Crystal & Space group & Theory & Result \\
\hline
Ag₂Ca₅N₂ & C2/m & r2SCAN+rVV10 & theoretical band gap 0.00 eV \\
Ba₂Sn₃Zn & Pmm2 & DFT (r2SCAN) & average Bader charge of Ba 1.24 e; average Bader charge of Zn -0.24 e; average Bader charge of Sn -0.75 e \\
F₆In₂O₂ & Fmmm & hybrid DFT (HSE06) & theoretical direct gap Eg^dir 4.28 eV \\
CFe₆NZn₂ & C2/m & DFT (r2SCAN) & stiffness coefficient c46 7.4 GPa \\